Crystal & Symmetry & Functional & Result \\
\hline
AlFeY & Imma & r2SCAN & magnitude of the Al quadrupole coupling constant 4.99 MHz; frequency of the uppermost Al NQR line 1.50 MHz \\
Ta2MnFeIr2Zn2 & P-4m2 & r2SCAN & bulk modulus B 198 GPa \\
B4Ta3W & Amm2 & r2SCAN & optical reflectivity R at 450 nm 46 %; optical reflectivity R at 550 nm 55 %; optical reflectivity R at 633 nm 57 %; optical reflectivity R at 650 nm 57 % \\
C12H8AgN3O5 & P-1 & r2SCAN+rVV10 & energy separation between the two highest valence bands 0.07 eV \\